Simulation summary

Q: What does GFN1-xTB (tight binding) give for hexagonal WMoS2Se2 (P-6m2, #187) (remark: doubtful: it relaxed to a cell whose proportions differ from the given one's by over 8%)?
A: The orientationally averaged effective hole mass (harmonic average) is 1.050 m0, the Voigt–Reuss–Hill shear modulus is 29.83 GPa, the Young's modulus E in the Hill approximation is 75.52 GPa, the stiffness matrix element C11 is 166.6 GPa and the stiffness matrix element C12 is 31.82 GPa.

Task: estimate the PBEsol result for cubic rubidium lithium tantalum oxide (RbLiTa2O6) (Fm-3m, #225) (at 10 GPa) (remark: doubtful).
Answer: orientationally averaged effective hole mass (harmonic average) 1.466 m0

Task: estimate the LDA result for monoclinic ordered Zr0.5Ti0.5O2 (P2_1, #4) (+3% axial strain along [010] at fixed cross-section) (remark: doubtful).
Answer: orientationally averaged effective hole mass (harmonic average) 1.543 m0

Q: What does WC give for rhombohedral yttrium indium nitride (YInN2) (R-3m, #166)?
A: The orientationally averaged effective hole mass (harmonic average) is 0.427 m0.